Relaxed structures from a DFT study of randomly placed Mn atoms on Cu sites in Cu (Fm-3m); 2.9 per 100 lattice sites, begun with parallel moments

They can include metastable forms, forms that only their symmetry keeps from distorting, and reference structures, such as a clean host or a free molecule. Many lattices were held, and may come from another functional. Learned potentials proposed many of the starting structures, and made any amorphous part.

A periodic cell (202 Cu and 6 Mn atoms, net moment 11.7 μB), relaxed in PBEsol with the lattice free:
208
Lattice="3.5558 -8.9038 8.8851 3.5651 -7.1245 -10.6672 12.5046 5.3626 -0.0037" pbc="T T T"
Cu 5.309 -7.104 -8.904
Cu 7.136 -5.368 -8.91
Cu 10.723 -5.325 -8.89
Cu 8.92 -3.563 -8.894
Cu 12.49 -3.529 -8.886
Cu 16.044 -3.53 -8.874
Cu 14.278 -1.751 -8.882
Cu 5.372 -8.887 -7.155
Cu 8.893 -8.888 -7.158
Cu 3.556 -7.115 -7.105
Cu 7.133 -7.13 -7.149
Cu 10.712 -7.116 -7.111
Cu 5.352 -5.339 -7.119
Cu 8.923 -5.34 -7.123
Cu 12.484 -5.327 -7.094
Cu 16.083 -5.32 -7.102
Cu 7.135 -3.565 -7.119
Cu 10.708 -3.55 -7.113
Cu 14.274 -3.529 -7.094
Cu 12.493 -1.761 -7.11
Cu 14.282 0.029 -7.103
Cu 8.91 -10.676 -5.352
Cu 7.131 -8.897 -5.352
Cu 5.359 -10.674 -5.346
Cu 10.695 -8.9 -5.348
Cu 5.352 -7.12 -5.344
Cu 8.915 -7.12 -5.349
Cu 12.49 -7.114 -5.333
Cu 16.063 -7.103 -5.338
Cu 3.577 -5.333 -5.338
Cu 7.132 -5.34 -5.343
Cu 10.699 -5.335 -5.335
Cu 14.282 -5.325 -5.338
Cu 8.921 -3.558 -5.342
Cu 5.351 -3.55 -5.325
Cu 12.492 -3.546 -5.333
Cu 16.075 -3.538 -5.347
Cu 7.135 -1.784 -5.331
Cu 10.713 -1.769 -5.338
Cu 14.282 -1.762 -5.334
Cu 12.49 0.022 -5.343
Cu 8.915 -12.468 -3.563
Cu 7.136 -10.684 -3.562
Cu 10.69 -10.675 -3.563
Cu 14.266 -10.681 -3.56
Cu 5.353 -8.906 -3.566
Cu 8.909 -8.896 -3.57
Cu 12.487 -8.898 -3.562
Cu 16.056 -8.886 -3.563
Cu 3.577 -7.132 -3.558
Cu 7.129 -7.12 -3.568
Cu 10.703 -7.119 -3.568
Cu 14.276 -7.109 -3.563
Cu 17.841 -7.093 -3.57
Cu 5.347 -5.33 -3.553
Cu 8.913 -5.342 -3.565
Cu 12.495 -5.33 -3.563
Cu 16.064 -5.317 -3.567
Cu 7.133 -3.555 -3.555
Cu 10.706 -3.561 -3.566
Cu 14.281 -3.542 -3.561
Cu 8.936 -1.779 -3.571
Cu 12.487 -1.774 -3.556
Cu 7.155 -0.002 -3.574
Cu 10.716 0.013 -3.562
Cu 12.489 1.816 -3.555
Cu 3.582 -3.526 -3.526
Cu 5.336 -1.766 -3.514
Mn 14.289 0.033 -3.547
Cu 8.927 -14.27 -1.786
Cu 7.127 -12.465 -1.784
Cu 10.692 -12.468 -1.784
Cu 14.263 -12.446 -1.769
Cu 5.343 -10.682 -1.781
Cu 8.915 -10.685 -1.782
Cu 12.48 -10.68 -1.781
Cu 16.053 -10.664 -1.783
Cu 19.589 -10.644 -1.785
Cu 7.13 -8.901 -1.784
Cu 10.7 -8.901 -1.788
Cu 14.271 -8.896 -1.783
Cu 17.831 -8.873 -1.784
Cu 5.352 -7.121 -1.781
Cu 8.923 -7.124 -1.787
Cu 12.49 -7.114 -1.787
Cu 16.056 -7.101 -1.786
Cu 3.581 -5.344 -1.761
Cu 7.137 -5.346 -1.784
Cu 10.71 -5.338 -1.787
Cu 14.279 -5.328 -1.784
Cu 8.933 -3.564 -1.791
Cu 12.496 -3.551 -1.781
Cu 1.794 -3.533 -1.76
Cu 5.348 -3.543 -1.766
Cu 16.068 -3.541 -1.785
Cu 7.176 -1.781 -1.795
Cu 10.713 -1.784 -1.789
Cu 14.282 -1.774 -1.77
Cu 5.391 -0.004 -1.764
Cu 8.943 -0.002 -1.79
Cu 12.483 0.017 -1.774
Cu 10.7 1.795 -1.787
Cu 12.465 3.58 -1.798
Mn 3.556 -1.655 -1.578
Cu 7.106 -14.23 -0.002
Cu 8.913 -12.473 -0.01
Cu 7.129 -10.686 -0.003
Cu 10.698 -10.683 -0.002
Cu 14.263 -10.666 0
Cu 5.349 -8.902 -0.004
Cu 8.914 -8.901 -0.005
Cu 12.479 -8.896 -0.009
Cu 16.056 -8.885 -0.003
Cu 3.565 -7.123 0
Cu 7.134 -7.121 0
Cu 10.706 -7.122 -0.003
Cu 14.274 -7.109 -0.005
Cu 17.838 -7.095 -0.005
Cu 5.359 -5.338 0.007
Cu 8.931 -5.349 -0.003
Cu 12.49 -5.332 -0.007
Cu 16.059 -5.318 -0.003
Cu 7.175 -3.583 -0.007
Cu 10.708 -3.552 -0.004
Cu 3.566 -3.544 0.005
Cu 14.278 -3.549 0.001
Cu 1.653 -1.8 0.004
Cu 5.48 -1.812 -0.001
Cu 8.929 -1.785 -0.004
Cu 12.494 -1.766 -0.006
Mn 3.568 -0.251 -0.004
Cu 7.177 0.008 0.008
Cu 10.698 -0.004 -0.013
Cu 14.282 0.02 -0.01
Cu 5.331 1.758 0.006
Cu 8.937 1.802 -0.001
Cu 12.473 1.776 -0.016
Cu 10.714 3.598 -0.013
Mn 3.569 -1.636 1.579
Cu 7.126 -12.458 1.778
Cu 5.345 -10.678 1.777
Cu 8.914 -10.684 1.776
Cu 12.483 -10.682 1.771
Cu 7.131 -8.903 1.783
Cu 10.698 -8.904 1.779
Cu 14.266 -8.888 1.768
Cu 5.347 -7.124 1.776
Cu 8.92 -7.125 1.781
Cu 12.488 -7.116 1.774
Cu 16.06 -7.099 1.773
Cu 3.562 -5.343 1.774
Cu 7.141 -5.341 1.781
Cu 10.707 -5.338 1.775
Cu 14.274 -5.328 1.774
Cu 8.931 -3.563 1.782
Cu 1.785 -3.543 1.766
Cu 5.343 -3.546 1.767
Cu 12.492 -3.545 1.769
Cu 16.068 -3.543 1.775
Cu 7.17 -1.795 1.795
Cu 10.71 -1.767 1.773
Cu 14.286 -1.767 1.769
Cu 5.4 0.01 1.761
Cu 8.92 -0.001 1.786
Cu 12.508 0.004 1.774
Mn 10.716 1.795 1.788
Cu 12.488 -8.896 3.543
Cu 14.278 -7.107 3.545
Cu 5.347 -5.334 3.547
Cu 12.488 -5.328 3.542
Cu 3.565 -3.539 3.52
Cu 10.709 -3.545 3.546
Cu 14.275 -3.541 3.544
Cu 14.285 0.03 3.541
Cu 5.344 -12.44 3.558
Cu 7.129 -10.678 3.565
Cu 5.345 -8.906 3.565
Cu 8.907 -8.907 3.563
Cu 3.561 -7.12 3.554
Cu 7.122 -7.125 3.557
Cu 10.698 -7.118 3.554
Cu 8.917 -5.337 3.555
Cu 16.062 -5.319 3.555
Cu 7.13 -3.557 3.553
Cu 8.931 -1.777 3.565
Cu 12.497 -1.764 3.551
Cu 10.714 0.003 3.569
Cu 5.342 -7.123 5.335
Cu 8.9 -7.123 5.324
Cu 12.5 -7.108 5.306
Cu 3.561 -5.335 5.322
Cu 7.127 -5.341 5.331
Cu 10.702 -5.317 5.31
Cu 14.262 -5.316 5.316
Cu 8.914 -3.554 5.329
Cu 12.49 -3.539 5.323
Cu 16.049 -3.537 5.322
Cu 10.708 -1.775 5.338
Cu 14.275 -1.75 5.315
Cu 5.362 -10.675 5.373
Cu 7.123 -8.916 5.366
Cu 5.292 -8.894 7.121
Cu 3.546 -7.105 7.106
Cu 7.13 -7.146 7.124
Mn 10.709 -7.098 7.097
Cu 8.899 -5.329 7.107
Cu 12.501 -5.306 7.099
Cu 14.275 -3.522 7.093

A periodic cell (202 Cu and 6 Mn atoms, net moment 22.5 μB), relaxed in PBEsol with the lattice free:
208
Lattice="3.5325 -7.1514 -10.714 -10.7057 3.5344 -7.1514 7.1487 10.7167 -3.5363" pbc="T T T"
Cu -0.024 7.092 -21.394
Cu -1.828 3.533 -19.619
Cu -0.029 5.317 -19.609
Cu -5.399 -1.824 -17.853
Cu -3.61 -0.039 -17.848
Cu -1.835 1.751 -17.839
Cu -3.601 3.532 -17.839
Cu -0.043 3.538 -17.833
Cu -1.815 5.32 -17.835
Cu 1.754 5.326 -17.816
Cu -0.024 7.104 -17.828
Cu -5.394 -3.609 -16.067
Cu -7.171 -1.831 -16.074
Cu -3.606 -1.818 -16.064
Cu -5.386 -0.042 -16.067
Cu -1.833 -0.029 -16.056
Cu -3.606 1.75 -16.058
Cu -0.034 1.761 -16.058
Cu 3.548 1.765 -16.056
Cu -1.816 3.535 -16.057
Cu 1.761 3.544 -16.057
Cu -3.592 5.32 -16.057
Cu -0.031 5.321 -16.052
Cu 3.562 5.333 -16.052
Cu -1.81 7.104 -16.052
Cu 5.34 3.55 -16.048
Cu 1.769 7.108 -16.045
Cu -0.02 8.888 -16.047
Cu -1.794 10.667 -16.041
Cu -3.6 -3.605 -14.291
Cu -0.019 -3.585 -14.287
Cu -5.384 -1.824 -14.286
Cu -1.804 -1.806 -14.284
Cu 1.757 -1.791 -14.279
Cu -7.171 -0.045 -14.295
Cu -3.6 -0.029 -14.276
Cu -0.015 -0.015 -14.288
Cu 3.542 -0.015 -14.275
Cu -5.384 1.75 -14.286
Cu -1.807 1.757 -14.283
Cu 1.768 1.766 -14.279
Cu 5.33 1.768 -14.269
Cu -3.598 3.539 -14.285
Cu -0.016 3.542 -14.277
Cu 3.556 3.546 -14.274
Cu 7.117 3.559 -14.258
Cu -1.809 5.311 -14.274
Cu 1.776 5.32 -14.282
Cu 5.342 5.336 -14.262
Cu -3.58 7.098 -14.267
Cu -0.027 7.096 -14.277
Cu 3.58 7.119 -14.277
Cu -1.794 8.886 -14.253
Cu 1.776 8.891 -14.287
Cu -0.028 -5.378 -12.499
Cu -1.793 -3.594 -12.517
Cu 1.759 -3.582 -12.495
Cu -3.58 -1.822 -12.524
Cu -0.015 -1.803 -12.499
Cu 3.541 -1.786 -12.482
Cu 7.097 -1.79 -12.48
Cu -5.389 -0.033 -12.514
Cu -1.788 -0.019 -12.509
Cu 1.763 -0.012 -12.492
Cu 5.326 -0.007 -12.481
Cu -7.158 1.738 -12.501
Cu -3.591 1.766 -12.508
Cu -0.008 1.77 -12.499
Cu 3.551 1.772 -12.486
Cu 7.112 1.775 -12.477
Cu -5.383 3.533 -12.497
Cu -1.802 3.538 -12.504
Cu 5.344 3.548 -12.482
Cu 1.778 3.553 -12.489
Cu 8.9 3.559 -12.466
Cu -3.595 5.318 -12.494
Cu -0.01 5.316 -12.488
Cu 3.576 5.321 -12.483
Cu 7.126 5.34 -12.47
Cu -5.379 7.103 -12.497
Cu -1.794 7.094 -12.487
Mn 1.792 7.117 -12.483
Cu 5.349 7.115 -12.472
Cu -3.593 8.886 -12.493
Cu -0.001 8.905 -12.491
Cu -1.792 10.695 -12.478
Cu 1.761 -5.376 -10.714
Cu -0.017 -3.6 -10.721
Cu 3.535 -3.578 -10.708
Cu -1.784 -1.817 -10.719
Cu 1.761 -1.797 -10.709
Cu 5.321 -1.791 -10.699
Cu -7.156 -0.037 -10.722
Mn -3.58 -0.026 -10.723
Cu -0.016 -0.016 -10.714
Cu 3.546 -0.005 -10.701
Cu -8.943 1.744 -10.725
Cu -5.384 1.761 -10.714
Cu -1.78 1.781 -10.717
Cu 1.768 1.772 -10.705
Cu 5.338 1.776 -10.696
Cu -7.165 3.535 -10.709
Cu -3.586 3.543 -10.719
Cu -0.001 3.558 -10.707
Cu 3.565 3.551 -10.694
Cu 7.117 3.563 -10.689
Cu -5.385 5.322 -10.721
Cu -1.796 5.326 -10.715
Cu 1.793 5.328 -10.689
Cu 5.348 5.338 -10.684
Cu 8.906 5.345 -10.681
Cu -3.597 7.102 -10.709
Cu -0.003 7.12 -10.691
Cu 3.585 7.12 -10.673
Cu 7.134 7.125 -10.68
Cu -5.363 8.896 -10.7
Mn -1.793 8.917 -10.718
Cu 1.793 8.917 -10.669
Cu -3.585 10.693 -10.683
Cu 0.01 10.692 -10.675
Cu -1.777 12.464 -10.673
Cu 1.759 -3.587 -8.93
Cu -3.564 -1.811 -8.927
Cu -0.015 -1.814 -8.934
Cu 3.542 -1.797 -8.923
Cu -5.371 -0.043 -8.936
Cu -1.773 -0.012 -8.926
Cu 1.765 -0.015 -8.925
Cu 5.327 -0.006 -8.915
Cu -7.164 1.751 -8.933
Cu -3.573 1.776 -8.937
Cu -0.006 1.778 -8.919
Cu 3.56 1.773 -8.919
Cu -8.932 3.533 -8.924
Cu 1.789 3.548 -8.914
Cu -5.377 3.55 -8.938
Cu -1.791 3.564 -8.929
Cu 5.343 3.56 -8.901
Cu -7.147 5.329 -8.918
Cu -3.598 5.317 -8.926
Cu 0.011 5.331 -8.92
Cu 3.569 5.34 -8.903
Cu 7.13 5.347 -8.894
Cu -5.365 7.112 -8.919
Mn -1.803 7.093 -8.879
Cu 1.79 7.123 -8.91
Cu 5.364 7.131 -8.891
Cu -3.589 8.904 -8.903
Cu 0.01 8.916 -8.89
Cu 3.579 8.905 -8.893
Cu -1.786 10.693 -8.887
Cu 1.81 10.7 -8.877
Cu 0 12.479 -8.881
Cu -1.8 1.774 -7.153
Cu -1.784 -1.813 -7.146
Cu 1.764 -1.803 -7.14
Cu -3.559 -0.03 -7.147
Cu -0.004 -0.027 -7.143
Cu 3.544 -0.012 -7.136
Mn -5.347 1.77 -7.14
Cu 1.783 1.773 -7.143
Cu 5.327 1.778 -7.126
Cu -7.156 3.552 -7.137
Cu -3.567 3.574 -7.136
Cu -0.003 3.568 -7.143
Cu 3.557 3.564 -7.127
Cu -5.365 5.329 -7.134
Cu -1.78 5.336 -7.121
Cu 1.787 5.348 -7.129
Cu 5.343 5.348 -7.124
Cu -3.597 7.12 -7.114
Cu 0.026 7.131 -7.118
Cu 3.576 7.13 -7.117
Cu 7.136 7.133 -7.106
Cu -1.788 8.917 -7.119
Cu 1.809 8.911 -7.108
Cu 5.363 8.915 -7.102
Cu 0.018 10.698 -7.111
Cu 3.592 10.701 -7.104
Cu -0.012 -1.8 -5.353
Cu -1.794 -0.027 -5.353
Mn -0.006 1.78 -5.35
Cu -1.773 7.134 -5.361
Cu 1.78 -0.018 -5.348
Cu -3.541 1.778 -5.347
Cu 3.542 1.778 -5.347
Cu -5.351 3.562 -5.343
Cu -1.787 3.573 -5.345
Cu 1.788 3.581 -5.347
Cu 0.005 5.349 -5.345
Cu -3.57 5.354 -5.345
Cu 3.571 5.36 -5.338
Cu 1.797 7.13 -5.33
Cu 5.355 7.139 -5.326
Cu 3.584 8.918 -5.326
Cu 7.141 8.925 -5.31
Cu 5.368 10.705 -5.316
Cu -0.005 -0.019 -3.556
Cu -5.335 1.774 -3.577
Cu 1.783 1.79 -3.55
Cu 0.002 3.586 -3.552
Cu 3.56 3.576 -3.556
Cu 1.787 5.357 -3.553
Cu -1.782 1.776 -3.548
Cu 3.573 7.141 -3.546
Cu 5.353 8.932 -3.535
Cu 0.003 1.783 -1.779
Cu 1.782 3.575 -1.769

A periodic cell (202 Cu and 6 Mn atoms, net moment 21.7 μB), relaxed in PBEsol with the lattice free:
208
Lattice="-0.0011 7.087 10.6334 0.0007 -10.631 7.0892 14.4768 -0.0014 -0.001" pbc="T T T"
Cu 7.238 -0.001 0.009
Cu 10.854 -0.001 0.001
Cu 0.011 -1.776 1.75
Mn 3.633 -1.77 1.76
Cu 7.226 -1.77 1.783
Cu 10.848 -1.776 1.762
Cu 1.804 0.028 1.764
Cu 5.437 0.018 1.782
Cu 9.044 0 1.775
Cu 12.668 0.016 1.755
Cu 0.007 -3.573 3.539
Cu 3.625 -3.57 3.55
Cu 7.241 -3.544 3.548
Cu 10.847 -3.55 3.541
Cu 9.048 -1.771 3.545
Mn 12.687 -1.777 3.53
Cu 0.002 0.032 3.54
Cu 10.85 0.006 3.541
Cu 1.813 1.795 3.546
Cu 12.655 1.77 3.545
Cu 12.653 -5.303 3.552
Mn 1.787 -1.771 3.558
Cu 5.429 -1.771 3.558
Cu 3.621 0.026 3.555
Cu 7.241 0.001 3.551
Cu 5.441 1.783 3.552
Cu 9.043 1.777 3.55
Cu 1.816 -7.068 5.336
Cu 5.438 -7.094 5.325
Cu 9.042 -7.092 5.323
Cu 12.659 -7.081 5.305
Cu 0 -5.317 5.321
Cu 3.633 -5.329 5.327
Cu 7.246 -5.322 5.318
Cu 10.848 -5.313 5.315
Cu 1.818 -3.569 5.327
Cu 5.435 -3.551 5.316
Cu 9.044 -3.544 5.317
Cu 12.667 -3.549 5.327
Cu 0.005 -1.771 5.328
Cu 3.63 -1.772 5.312
Cu 7.242 -1.77 5.322
Cu 10.852 -1.771 5.319
Cu 1.815 0.028 5.326
Cu 5.431 0.015 5.318
Cu 9.046 0.003 5.317
Cu 12.669 0.009 5.326
Cu -0.001 1.778 5.322
Cu 3.624 1.791 5.329
Cu 7.241 1.78 5.325
Cu 10.857 1.772 5.319
Cu 1.806 3.541 5.333
Cu 5.433 3.548 5.325
Cu 12.664 3.541 5.32
Cu 3.617 -10.614 7.085
Cu 14.473 -10.625 7.087
Cu 1.804 -8.853 7.073
Cu 5.439 -8.859 7.099
Cu 9.047 -8.862 7.092
Cu 12.654 -8.847 7.081
Cu 3.63 -7.09 7.096
Cu 7.241 -7.091 7.095
Cu 10.853 -7.085 7.086
Cu 14.467 -7.08 7.081
Cu 1.814 -5.314 7.105
Cu 5.443 -5.318 7.086
Cu 9.048 -5.317 7.089
Cu 12.658 -5.322 7.08
Cu 0.002 -3.544 7.082
Cu 3.631 -3.547 7.081
Cu 7.24 -3.545 7.086
Cu 10.856 -3.545 7.083
Cu 1.826 -1.768 7.069
Cu 5.437 -1.77 7.085
Cu 9.045 -1.771 7.088
Cu 12.664 -1.77 7.083
Cu 0.007 0.001 7.087
Cu 3.629 0.002 7.08
Cu 7.235 0.005 7.087
Cu 10.855 0.001 7.087
Cu 1.813 1.778 7.104
Cu 5.431 1.78 7.097
Cu 9.047 1.773 7.091
Cu 12.667 1.773 7.095
Cu 7.24 3.546 7.098
Cu 10.854 3.541 7.092
Cu 14.472 3.544 7.094
Cu 3.619 3.552 7.103
Cu 14.467 -8.842 8.849
Cu 1.805 -7.1 8.843
Cu 3.63 -5.315 8.847
Cu 14.465 -5.312 8.843
Cu 1.813 -3.525 8.844
Cu 12.665 -3.548 8.843
Cu 0.004 -1.775 8.846
Cu 1.82 -0.015 8.849
Cu 12.666 -0.009 8.85
Cu 7.249 -8.851 8.87
Cu 10.853 -8.857 8.862
Cu 3.622 -8.85 8.862
Cu 5.435 -7.085 8.863
Cu 9.054 -7.085 8.862
Cu 12.658 -7.085 8.86
Cu 7.244 -5.316 8.86
Cu 10.859 -5.313 8.859
Cu 5.435 -3.545 8.855
Cu 9.049 -3.545 8.856
Cu 3.63 -1.774 8.852
Cu 7.242 -1.773 8.858
Cu 10.851 -1.776 8.852
Cu 5.431 0.001 8.858
Cu 9.039 0 8.853
Cu 0.003 1.763 8.85
Cu 3.619 1.762 8.852
Cu 7.235 1.775 8.864
Cu 10.853 1.77 8.857
Cu 1.806 3.549 8.86
Cu 5.426 3.545 8.868
Cu 9.043 3.543 8.865
Cu 12.665 3.546 8.858
Cu 3.617 5.317 8.875
Cu 7.24 5.315 8.865
Cu 10.848 5.311 8.869
Cu 14.466 5.31 8.864
Cu 3.633 -7.089 10.635
Cu 7.242 -7.078 10.635
Cu 10.856 -7.086 10.633
Cu 14.461 -7.093 10.631
Mn 1.806 -5.322 10.621
Cu 5.43 -5.312 10.632
Cu 9.051 -5.314 10.633
Cu 12.667 -5.313 10.631
Cu 3.631 -3.537 10.627
Cu 7.24 -3.547 10.631
Cu 10.856 -3.547 10.629
Cu 14.467 -3.538 10.626
Cu 1.813 -1.781 10.632
Cu 5.442 -1.773 10.627
Cu 9.046 -1.777 10.631
Cu 12.654 -1.782 10.61
Cu 0.006 -0.013 10.61
Cu 3.623 -0.008 10.623
Cu 7.241 -0.001 10.63
Cu 10.841 -0.004 10.617
Cu 1.809 1.759 10.612
Cu 5.428 1.766 10.631
Cu 9.042 1.773 10.63
Cu 12.666 1.765 10.605
Cu 0.002 3.529 10.621
Cu 3.617 3.524 10.619
Cu 7.234 3.543 10.637
Cu 10.852 3.538 10.628
Cu 1.804 5.308 10.636
Cu 5.435 5.314 10.634
Cu 9.037 5.313 10.638
Cu 12.662 5.306 10.638
Cu 9.05 -7.084 12.409
Cu 3.63 -5.315 12.418
Cu 7.236 -5.317 12.409
Cu 10.858 -5.314 12.406
Cu 14.464 -5.314 12.417
Cu 9.04 -3.554 12.408
Cu 1.816 -3.547 12.411
Cu 5.432 -3.545 12.408
Cu 12.662 -3.54 12.405
Cu 3.631 -1.773 12.398
Cu 7.239 -1.778 12.406
Cu 10.845 -1.789 12.407
Cu 14.474 -1.785 12.396
Cu 1.808 0.004 12.39
Cu 5.435 -0.006 12.402
Cu 9.049 -0.008 12.404
Mn 12.66 -0.007 12.405
Cu 0.005 1.765 12.394
Cu 3.623 1.758 12.397
Cu 7.243 1.761 12.404
Cu 10.843 1.777 12.397
Cu 1.815 3.518 12.395
Cu 5.437 3.526 12.409
Cu 9.035 3.547 12.404
Cu 12.667 3.518 12.381
Cu 1.807 -5.31 14.182
Cu 5.437 -5.317 14.19
Cu 9.048 -5.316 14.182
Cu 12.652 -5.317 14.181
Cu 3.63 -3.55 14.191
Cu 14.464 -3.555 14.188
Cu 7.235 -3.547 14.186
Cu 10.853 -3.55 14.186
Mn 1.809 -1.762 14.193
Cu 5.429 -1.779 14.184
Cu 9.044 -1.781 14.181
Cu 12.662 -1.79 14.194
Cu 3.637 0.003 14.178
Cu 7.24 -0.013 14.18
Cu 10.841 -0.003 14.186
Cu 14.471 0.007 14.186
Cu 1.819 1.752 14.178
Cu 5.443 1.76 14.181
Cu 9.038 1.766 14.175
Cu 1.805 -3.558 15.963
Cu 12.661 -3.555 15.964
Cu 5.429 -3.546 15.961
Cu 9.043 -3.548 15.957
Cu 3.63 -1.763 15.96
Cu 7.238 -1.777 15.956
Cu 10.851 -1.776 15.953
Cu 14.462 -1.769 15.963
